DFT results

| formula | space group | system | theory | remark | result |
|---|---|---|---|---|---|
| Ba₂ScBiN₆ | P4/mmm | uniaxial [110] strain of +0.8% | r²SCAN+SOC | - | DOS near EF (about ±0.2 eV) 1.053 states/eV per atom; strain energy 0.140 meV per atom; σ_uniaxial (tensile > 0) 0.412 GPa |
| NdCuSn₃ | I4mm | - | HSE12 | not the ground state; doubtful | DOS near EF (about ±0.2 eV) 0.334 states/eV per atom; spin polarization P close to the Fermi level 8.88 % |
| Si₄CN₃ | Cmmm | - | DFT (PBEsol) | - | DOS near EF (about ±0.2 eV) 0.241 states/eV per atom |
| Mg₂LaSmCu₄ | P6̄m2 | under uniaxial strain of +1% in the [0001] direction, other dimensions fixed | DFT (PBEsol) | doubtful | DOS near EF (about ±0.2 eV) 1.707 states/eV per atom |
| Ca₂PdAu₃Ga₂ | P3m1 | - | r2SCAN meta-GGA | - | DOS near EF (about ±0.2 eV) 0.449 states/eV per atom |
| MgAg₅P | P4/mmm | - | MS-B86bl | - | DOS near EF (about ±0.2 eV) 0.324 states/eV per atom |
| Ta₅Mn₄Ni | P4/mmm | under 16 GPa pressure | TPSS | - | DOS near EF (about ±0.2 eV) 0.560 states/eV per atom |
| BaYTi₂O₆ | P4/mmm | - | r2SCAN meta-GGA | - | DOS near EF (about ±0.2 eV) 0.269 states/eV per atom |